{"compound": "amorphous InGaZnO4 (cooled at 270 K/ps)", "system": "O atom (bonded to 2 In and 1 Zn; 3.51 Å from the defect) at interstitial H (charge -1; as a hydroxyl; nearest metals In at 2.7 Å, In at 2.8 Å, Ga at 3.2 Å, In at 3.5 Å and Zn at 3.5 Å)", "method": "r2SCAN meta-GGA", "remark": "not checked against measurements; a learned potential made the glass; it may ionize in a larger cell; metals trap two of the electrons, and in HSE06 such forms are almost never as stable as charge +1; without the cell's charged background, about 0.2 eV higher per unit of positive charge; with the core hole its sign may differ", "O 1s XPS binding energy shift (initial-state approximation) referenced to the mean of all O sites in the defect-free film [eV]": -0.40, "defect-induced initial-state shift in the O 1s binding energy of the same atom [eV]": -0.02}